Calculated properties

With PBE+U, we obtain for orthorhombic F7NaV2 (Cmmm) a maximum local spin moment of 1.900 μB.
With DFT (PBE), we obtain for MnFeC2O6 (R-3) (-1.5% biaxial strain in the (0001) plane) a maximum local spin moment of 4.168 μB, a strain energy per atom of 3.369 meV per atom and an average in-plane stress (tensile positive) of -3.407 GPa.
Calculations on tetragonal Cr2Ni4Si7Ti2 (I4/mmm) with DFT (PBE) yield a maximum local spin moment of 0.000 μB.
Calculations on orthorhombic Cu2LiO3V (Pnnm) with DFT (r2SCAN) yield a maximum local spin moment of 1.460 μB.
With PBE+U, we obtain for Gd2Co3OsGe4 (P-4m2) a maximum local spin moment of 6.910 μB.
As measured, unstrained MnCO3 (calcite, R-3c) has an ordered moment of 5 μB (for Mn). With DFT (PBE), we obtain for calcite-type manganese(II) carbonate (biaxially strained by -1% in the (10-10) plane) a maximum local spin moment of 4.812 μB.
With mBJ, we obtain for orthorhombic Cu2FeSiTe4 (Fmm2) a maximum local spin moment of 3.162 μB.
Calculations on trigonal Nb2O6Ti (P-3m1) with DFT (PBEsol) (remark: doubtful) yield a maximum local spin moment of 0.490 μB.